Computed values

crystal; system; theory; remark; strain energy relative to the stress-free cell [meV per formula unit]; mean in-plane stress (positive if tensile) [GPa]; strain imposed on the film's plane through the basal lattice constant (positive if tensile) [%]; strain imposed on the film's plane through lattice constant c (positive if tensile) [%]
TiO2:Sc (rutile, 2 Sc_Ti + 1 V_O in 8 f.u.); lowest-energy configuration found, (101) film coherently strained to SnO2, space group P1; DFT (LDA); not checked against measurements; 59.7; 8.5; 2.80; 5.59
rutile TiO2 supercell (8 formula units) with 1 Ge substituting for Ti; P-1 film, (101) orientation, epitaxially clamped to RuO2; DFT-PBEsol; not checked against measurements; 10.8; -3.9; -2.40; 5.36